Calculated properties

Calculations on an O atom (bonded to 3 Ga; 3.00 Å from the defect) at an O vacancy with one H 2.4 Å away (charge -1; as H on metal; the missing O was bonded to 3 Ga; the metals nearest to the vacant site are Ga at 1.5 Å, Ga at 1.7 Å, Ga at 2.1 Å, Ga at 3.1 Å and Zn at 3.4 Å) in amorphous Ga-Zn oxide (Ga:Zn = 5:1) with HSE06 on r²SCAN geometries (remark: such values missed their lab check; a learned potential made the glass; metals trap two of the electrons) yield a quadrupole coupling C_Q of ¹⁷O of 5.36 MHz.